PET-OMAD-S (machine-learned potential) run on C54 TiSi2 (Fddd), +2.4% uniaxial strain along [100] finished: energy relative to the unstrained cell = 6.811 meV/atom, uniaxial stress, positive in tension = 6.446 GPa
PET-OMat-S (machine-learned potential) run on trigonal TiMoAlC (P3̄m1), (0001) biaxial strain, ε = +1% finished: energy relative to the unstrained cell = 2.671 meV/atom, mean in-plane stress, positive in tension = 3.143 GPa
PET-OMAD-S (machine-learned potential) run on rhombohedral AuIn₂ (R3m), +1.5% [0001] uniaxial strain finished: energy relative to the unstrained cell = 0.967 meV/atom, uniaxial stress, positive in tension = 1.048 GPa
PET-OMat-S (machine-learned potential) run on orthorhombic ErHfC₄ (Pmmm), (010) biaxial strain, ε = +1% finished: energy relative to the unstrained cell = 2.877 meV/atom, mean in-plane stress, positive in tension = 4.363 GPa